hydroxylated monoclinic ZrO2(-111), with 4.5 bridging OH per nm², surface Zr atom (bonded to 6 O, and to S of the adsorbate; 1.7 Å below the adsorbate-free surface's top heavy atom; one of 2 alike) beside the adsorbed product of the step OH* + EtSH → SEt* + H2O, coverage 0.75 per nm² by PBEsol ΔSCF on r2SCAN+rVV10 geometries (remark: its lab check passed, but had no case like this; its calibration, in a metal, may not carry over; the product may have lower forms; less sure for a transition metal in a compound) → Zr 3d5/2 binding energy (referenced to the vacuum level of the adsorbate-free surface, calibrated to one measured line) 185.68 eV